Calculations on the Pd_i defect in Zn4SeS3 (space group P-43m) (atomically ordered alloy) with DFT-HSE06 (remark: a lower state may be missing; this method missed its lab check) yield a lowest charge state that is stable of 0.00 e. With DFT-HSE06, we obtain for the Ir_Ga defect in GaAlSb2 (space group P-4m2) (atomically ordered alloy) a lowest charge state that is stable of -1 e. With r2SCAN with HSE06 band edges, we obtain for the Rh_Ge defect in alpha-quartz GeO2 (remark: a charge may not be stable; a further charge may be stable) a lowest charge state that is stable of -3 e. Calculations on interstitial Ag in AlSb (space group F-43m) with DD-RSH-CAM (remark: a lower state may be missing; the guest may have taken a host atom's site; this method missed its lab check) yield a lowest charge state that is stable of -1 e. With r2SCAN+rVV10 with HSE06 band edges, we obtain for Rh on Ge's site in Ge4Se3S (space group P-1) (an ordered alloy, on the 2i site with 1 S + 2 Se neighbours at a mean 2.53 Å) (remark: a charge may not be stable) a lowest charge state that is stable of -3 e. Calculations on Re on Al's site in YAG (Y3Al5O12) (space group Ia-3d) (on the 16a site with 6 O neighbours at a mean 1.92 Å) with DD-RSH-CAM (remark: a further charge may be stable) yield a lowest charge state that is stable of -2 e. Calculations on Ca on As's site in monoclinic As2Se3 (space group P21/c) (on the 4e site with 3 Se neighbours at a mean 2.42 Å) with DFT-HSE06 (remark: not checked against measurements) yield a lowest charge state that is stable of -1 e. With DFT-HSE06, we obtain for the H_P defect in InAl3P4 (space group P-43m) (atomically ordered alloy) (remark: a charge may not be stable) a lowest charge state that is stable of -2 e.